Calculated properties

rs-Al0.67Sc0.33N doped with 6.25 cat.% Ca and compensated by V_N on 2.08% of the N sites, zero stress, one Al29Sc16Ca3N47 special quasirandom structure (SQS) / r²SCAN (remark: the same calculation in r2SCAN+rVV10 missed its lab check) / energy above the wurtzite phase: 140.1 meV per formula unit
solid Ir(C5H6ClO2)3 (C5H6ClO2 has SMILES CC(=O)C(Cl)=C(C)[O-]), molecular crystal, space group C2/c, 2 formula units per primitive cell, hypothetical packing copied from the Fe analogue / rev-vdW-DF2 / average Ir–O bond length: 2.016 Å / shortest intermolecular Cl···H distance: 2.67 Å / closest approach of hydrogen atoms in different molecules: 2.20 Å / shortest intermolecular O···H distance: 2.56 Å / shortest intermolecular Ir···C distance: 4.13 Å